CuGaAsCl (I212121), -1.6% biaxial strain in the (100) plane | PET-OMat-S (machine-learned potential) | energy relative to the unstrained structure 1.827 meV/atom | mean in-plane stress (negative in compression) -0.808 GPa
ScHf2V (Pmm2) | PET-OMat-S (machine-learned potential) | mean atomic volume 20.6 Å³ per atom
PbAl2HfO6 (I-42m), at 20 GPa | PBEsol | cell parameter a 5.047 angstrom | cell length c 7.460 angstrom | theoretical density 9.361 g/cc | mean nearest-neighbour (NN) spacing 1.947 angstrom | shortest O–X distance (X in the first shell) 1.862 angstrom | longest O–neighbour distance in the first coordination sphere 2.084 angstrom
GeSi2 (C2/c), (001) in-plane biaxial strain of -3.6%, no out-of-plane cell relaxation | PBE (remark: doubtful: the gap is so narrow that the bands may be inverted) | hole effective mass mh* harmonically averaged over directions 0.226 m0